First-principles data

## Pb2CoCdO4 in P4/mmm
DFT-PBEsol results
remark: doubtful
ρ_calc: 8.909 g/cm3
mean NN distance: 2.142 Å
c-axis length: 8.365 Å
mean distance d_avg of the 2 nearest atoms from the Cd site: 2.094 Å

## zinc-blende MgSe in F-43m
DFT-PBE results
ρ_calc: 3.189 g/cm3
mean NN distance: 2.595 Å
a-axis length: 5.992 Å
minimum distance from Mg to any other atom: 2.595 Å
measured: MgSe (phase not stated): density 4.21 g/cm³

## VB in Fm-3m, -0.75% uniaxial strain along [110]
DFT (LDA) results
ρ_calc: 5.513 g/cm3
mean NN distance: 2.101 Å
shortest center-to-vertex distance in the B coordination polyhedron: 2.101 Å
longest B–X distance (X = first-shell neighbor): 2.106 Å
mean transverse strain ε_trans: 0.208 %
measured: unstrained VB (Cmcm): density 5.62 g/cm³ (X-ray density)

## 1T-FeCl2
r²SCAN+rVV10 results
ρ_calc: 3.433 g/cm3
mean NN distance: 2.450 Å
a-axis length: 3.498 Å
c-axis length: 5.787 Å
mean distance d_avg of the 3 nearest atoms from the Cl site: 2.450 Å
measured: FeCl2 (lawrencite, R-3m): density 3.212 g/cm³ (298 K, X-ray diffraction)

## zinc-blende ZnSe in F-43m, +2% biaxial strain in the (001) plane
DFT-PBEsol results
ρ_calc: 5.271 g/cm3
mean NN distance: 2.455 Å
shortest center-to-vertex distance in the Zn coordination polyhedron: 2.455 Å
longest Zn–X distance (X = first-shell neighbor): 2.455 Å
ε_⊥ (normal to the (001) plane): -2.435 %
measured: unstrained ZnSe (F-43m): density 5.27 g/cm³ (Irtran 4)

## InB2N2P in #8
DFT-PBEsol results
ρ_calc: 3.609 g/cm3
mean NN distance: 1.572 Å
a-axis length: 15.73 Å
lattice parameter b: 3.019 Å
c-axis length: 9.426 Å
lattice angle β of the conventional cell: 126.5 degrees

## vanadium niobium oxide VNbO4 in #65
DFT (LDA) results
ρ_calc: 5.494 g/cm3
mean NN distance: 1.944 Å
a-axis length: 6.527 Å
lattice parameter b: 6.616 Å
c-axis length: 2.910 Å
mean distance d_avg of the 6 nearest atoms from the V site: 1.936 Å

## intermetallic ScNaInHg in #129
DFT-PBE results
ρ_calc: 6.851 g/cm3
mean NN distance: 3.083 Å
a-axis length: 5.033 Å
c-axis length: 7.335 Å
mean distance d_avg of the 14 nearest atoms from the Sc site: 3.321 Å